DFT results

AM05 run on MgRbSbI6 in P312 finished: average volume per atom = 47 Å³/atom
MACE-MPA-0 (machine-learned potential) run on Sc2SeS in R-3m finished: average volume per atom = 19 Å³/atom
r2SCAN+D3(BJ) run on 1T-hafnium diselenide, (0001) in-plane biaxial strain of -1.2% finished: average volume per atom = 25 Å³/atom
HISS run on ordered Sn0.875Ge0.125 in I-42m finished: average volume per atom = 26 Å³/atom
LAK run on GaB2P3 in P3m1 finished: average volume per atom = 15 Å³/atom
MACE-MPA-0 (machine-learned potential) run on SrScAs in P4/nmm finished: average volume per atom = 29 Å³/atom
r2SCAN run on ZnMg2O3 in I4/mmm, +0.8% [001] uniaxial strain finished: average volume per atom = 9 Å³/atom
HSE06 run on CoBaSiO6 in P312 (remark: not the ground state) finished: average volume per atom = 13 Å³/atom